We ran HSE06, as a correction to r2SCAN+rVV10 on the (110) surface of MgHgCd2S4 (I-42m) and found that its ionisation potential at the HSE06 level is 6.69 eV and its HSE06 electron affinity of the most stable surface is 4.40 eV.
We ran a fit to the RPA's screening (on r2SCAN's bands) on monoclinic Rb3GeSe3 (C2/c) and found that its screening parameter is 1.15 Å⁻¹.